Simulation summary

Within one-shot HSE06 on r²SCAN+rVV10 orbitals and geometries, a free-standing (110) film of 4 cation layers cut from monoclinic (P21/c) ZrO2 (bare) (remark: not checked against measurements) is found to have a surface formation energy (mean of both faces) of 1.31 J/m2 and an energy difference E − Em (m: bulk monoclinic P21/c phase) of 787.0 meV per cation.